Calculated properties

optB88-vdW predicts that Ag5Pd in P-62m has a D(E) averaged from about 0.2 eV below to about 0.2 eV above EF of 0.282 states/eV per atom.
optB88-vdW predicts that Nb4AlC2P in P-6m2 has a formation energy from the elements of -0.72 eV per atom.
GGA-PBEsol predicts that Y3GeS2 in P-3m1 has an intrinsic resistivity at 300 K of 38.6 μΩ-cm.
r²SCAN gives tetragonal TiRuRh2 in P4/mmm, #123 a formation energy from the elements of -0.51 eV per atom.
PET-OMat-S (machine-learned potential) predicts that orthorhombic Ba2AuSb in Amm2, #38 has a mean atomic volume of 38.0 A^3/atom.
WC predicts that MnAl in Pm-3m has a net magnetic moment μ of 0.99 μB per atom.
BEEF-vdW predicts that orthorhombic GaBNP in Pmc2_1, #26 has a mean atomic volume of 12.1 A^3/atom.
GGA-PBEsol predicts that trigonal Fe2Co3Ge in P-3m1, #164 (uniaxial strain ε = -2% along [0001]) has a net magnetic moment μ of 1.61 μB per atom.
rVV10 predicts that triclinic Al4Se3SCl4 in P1, #1 has a hole conductivity effective mass (directional harmonic mean) of 1.098 m₀, a Voigt–Reuss–Hill shear modulus of 10.21 GPa, an E_VRH of 26.03 GPa, a maximum phonon frequency at Γ (simulation cell) of 531.6 cm⁻¹, a ΔE_mix vs. C2/m AlSCl and C2/m AlSeCl of 2.164 meV atom⁻¹ and a Poisson's ratio νH in the Hill approximation of 0.275.
HISS gives tetragonal Sc2FePd in P4/mmm, #123 (remark: without LO-TO splitting) a highest phonon wavenumber at q = 0 (without LO–TO splitting) of 344 cm⁻¹.
r²SCAN predicts that monoclinic MgHgZnTe3 in Cm, #8 has a lowest ω_opt(Γ) (< 0 if imaginary) of 30.19 cm⁻¹, an average lattice thermal conductivity at 300 K of 2.059 W/(m·K) and an average lattice thermal conductivity of the isotopically pure crystal at 300 K of 2.082 W/(m·K).
r²SCAN predicts that cubic NbIrCu4 in F-43m, #216 has a crystal density of 11.82 g/cm³, an average nearest-neighbor distance ⟨dNN⟩ of 2.506 Å, an a-axis lattice constant of 6.717 Å and an Ir-site bond length averaged over the 16 nearest neighbours of 2.815 Å.
PBEsol+D3(BJ) gives tetragonal MgZnTe2 in P-4m2, #115 (uniaxial strain ε = -2.4% along [001]) a computed minimum direct band gap of 1.625 eV.
HSE gives hexagonal YCu2Ga3 in P6/mmm, #191 (remark: doubtful: it includes the strain energy of another functional's geometry) a formation energy from the elements of -0.45 eV per atom.
PET-OMat-S (machine-learned potential) predicts that CrB-type YSi (uniaxial strain ε = +1.6% along [100]) has a mean atomic volume of 21.9 A^3/atom.
PET-MAD-S 1.6 (machine-learned potential) gives triclinic GePb2Si2C4Sn in P1, #1 (remark: without LO-TO splitting) a highest phonon wavenumber at q = 0 (without LO–TO splitting) of 730 cm⁻¹.